interstitial O near the interface of amorphous Al2O3 on amorphous InGa3Zn2O8, 6.9 Å into the amorphous InGa3Zn2O8 from interface 2, bonded to 2 O at charge +2, bonded to 1 Ga + 2 In at charge -2; HSE06 hybrid DFT (remark: one site in one model; this method missed its lab check); defect effective U parameter centered on charge state +1 0.36 eV
oxygen interstitial (O_i) in a-In-Ga-Zn-O with In:Ga:Zn = 1:3:2, site whose relaxed q = 0 state is a peroxy group, bonds in Å: first O to Ga 1.88 and Zn 2.05, second O to Zn 2.13 and In 2.21; HISS (remark: a learned potential made the glass; not checked against measurements, and a related check on crystals missed; a single hole may be bound too weakly; one site in one model; includes a lasting rearrangement of the glass); defect correlation energy U_eff -0.96 eV
vacant As site close to the coherent, pseudomorphic In$_{0.5}$Ga$_{0.5}$As/InP(001) interface, 3.7 angstroms inside the In$_{0.5}$Ga$_{0.5}$As from interface 1, at a site with 2 Ga and 2 In bonds; HISS (remark: one site in one model; not converged with the cell's size; the same calculation in HSE06 missed its lab check); defect effective U parameter centered on charge state 0 -0.06 eV; defect effective U parameter centered on charge state -1 0.50 eV
V_Ge near the SiO$_{2}$/Si$_{0.75}$Ge$_{0.25}$(110) interface with Si$_{0.75}$Ge$_{0.25}$ coherently strained to Si, in Si$_{0.75}$Ge$_{0.25}$, 2.8 Å from interface 1, bonded to 4 Si atoms; r2SCAN meta-GGA (remark: one site in one model; a nearby site is lower; a lower state of another sort isn't counted; includes a wider rearrangement of the stack; not converged with the cell's size; the same calculation in HSE06 missed its lab check); defect effective U parameter centered on charge state 0 0.80 eV; defect effective U parameter centered on charge state -1 0.41 eV
N vacancy near the interface of SiO2 on Si3N4 (model 2), at a depth of 6.3 Å in amorphous Si$_{3}$N$_{4}$ from interface 2, 3-fold coordinated by Si; HSE06 hybrid DFT (remark: one site in one model; the defect moves or rebonds away from this site; not converged with the cell's size; this method missed its lab check); defect effective U parameter centered on charge state -1 1.62 eV; defect effective U parameter centered on charge state -2 -0.26 eV
interstitial H near the interface of ZrO$_{2}$/SiO$_{2}$ on Si(001), 1.0 Å into amorphous ZrO$_{2}$ from interface 3 (the second SiO$_{2}$/ZrO$_{2}$ interface), bonded to 1 O at charge +1 and to 2 Zr at charge -1; r2SCAN meta-GGA (remark: one site in one model; the H stays a proton, with its electrons on the stack's own atoms; not converged with the cell's size; its depth differs with its charge; the same calculation in HSE06 missed its lab check); defect effective U parameter centered on charge state 0 -2.88 eV
Cu-on-In substitutional defect near the amorphous HfO$_{2}$/amorphous In$_{3}$GaZn$_{2}$O$_{8}$ heterointerface, at a depth of 0.6 Å in amorphous In$_{3}$GaZn$_{2}$O$_{8}$ from interface 2, 6-fold coordinated by O; TASK (remark: one site in one model; includes a wider rearrangement of the stack; involves a charge at which the stack's own anions bond to each other; not converged with the cell's size); defect effective U parameter centered on charge state 0 1.85 eV
W on Hf's site near the interface of amorphous HfO2 on amorphous SiO2, 0.3 Å into the amorphous HfO2 from interface 2, at a site bonded to 7 O; r2SCAN meta-GGA (remark: one site in one model; includes a wider rearrangement of the stack; not converged with the cell's size; the same calculation in HSE06 missed its lab check); defect effective U parameter centered on charge state -1 -0.07 eV; defect effective U parameter centered on charge state -2 0.32 eV; defect effective U parameter centered on charge state -3 1.11 eV